trigonal Ga5AlSb6 (gallium aluminum antimonide) in #156, at 6 GPa
functional: DFT-r2SCAN
(V − V_0)/V_0: -8.594 %